DFT results

TaMo3 (space group Immm) by PBEsol → atomic volume 16 Å³ per atom
LiRh (space group P-6m2), -1% biaxial strain in the (0001) plane by SevenNet-l3i5 (machine-learned potential) → E_strain 3.353 meV per atom, average in-plane stress (σ_xx + σ_yy)/2 (tensile > 0) -4.105 GPa
sodium yttrium fluoride (space group R-3m), +1% uniaxial strain along [0001] by GW (G₀W₀@PBE) → calculated direct gap E_g,dir 10.15 eV
CuO4Sn3, 2D slab, +3% uniaxial strain in its plane, at right angles to a shortest lattice vector by PBEsol+D3 → DOS within ~0.2 eV of E_F 0.287 states/eV per atom, largest single-site spin moment (m_max) 0.009 μB
Si2CGe (space group P3m1), at 2 GPa by PBEsol → a-axis lattice constant 3.378 Å, lattice parameter c 5.934 Å, volumetric mass density 3.987 g/cm³, average nearest-neighbor distance ⟨d_NN⟩ 2.021 Å, minimum first-shell coordination distance d_min of Ge 2.270 Å, longest center-to-vertex distance in the Ge coordination polyhedron 2.365 Å
CoFe2Ni (space group Pmmm), +3% biaxial strain in the (100) plane by LAK → total magnetic moment per atom 2.1 μB per atom
AsGa2P (space group Cm) by PBE → a-axis lattice constant 13.18 Å, b 3.977 Å, lattice parameter c 6.889 Å, volumetric mass density 4.582 g/cm³, average nearest-neighbor distance ⟨d_NN⟩ 2.410 Å, β (conventional cell) 100.0 deg
MoS3SeTa (space group P3m1), +0.8% biaxial strain in the (0001) plane by LDA → DOS within ~0.2 eV of E_F 0.420 states/eV per atom
CdH2O2 (space group P-3m1) by revTPSS → m_e* 0.31 mₑ
B2 MgY by WC → DOS within ~0.2 eV of E_F 1.249 states/eV per atom, mean Fermi velocity ⟨v_F⟩ 2.794 10⁵ m/s, Drude plasma energy ħω_p averaged over directions 3.676 eV, orientationally averaged ρλ figure of merit 11.62 10⁻¹⁶ Ω m²
AlIn2N4Sc (space group Cm) by PBE → atomic volume 14 Å³ per atom
cesium hexachlororuthenate(IV) (space group Fm-3m), +1.5% uniaxial strain along [001], other dimensions held by PBEsol → average nearest-neighbor distance ⟨d_NN⟩ 2.602 Å, minimum first-shell coordination distance d_min of Cs 3.575 Å, longest center-to-vertex distance in the Cs coordination polyhedron 3.599 Å
Ag2AlGaO4 (space group Pc) by PBEsol → orientationally averaged effective hole mass (harmonic average) 3.323 mₑ
Mg3O4Zn (space group Pmmm), +2.25% shear strain between [001] and [100] by rigid-ion Morse (force field) → E_strain 1.425 meV per atom, shear stress σ_s 2.161 GPa
CGe4Sn3 (space group P3m1), -0.75% biaxial strain in the (10-10) plane by LDA → calculated E_gap 0.0 eV
wurtzite HgTe (space group P63mc) by WC (remark: doubtful) → Hill shear modulus 12.67 GPa, Hill-averaged Young's modulus 34.50 GPa, elastic stiffness coefficient c11 59.09 GPa, elastic stiffness coefficient c12 37.00 GPa, elastic stiffness coefficient c13 27.31 GPa, elastic stiffness coefficient c33 72.34 GPa [experimental value: HgTe (F-43m): shear modulus 14.6 GPa (290 K, Hill average from single-crystal stiffnesses), Young's modulus 39.4 GPa (290 K, Hill average from single-crystal stiffnesses)]